Ti2FeCoSb2 (R3m), neutral Sb vacancy (next to 1 Co and 3 Fe), 24-atom cell, from the pure elements / DFT (r2SCAN) (remark: doubtful) / formation energy 4.87 eV
rhombohedral ordered GaP0.4Sb0.6 (R3m) / PET-OMAD-S (machine-learned potential) (remark: without LO-TO splitting) / highest zone-center phonon 343 cm⁻¹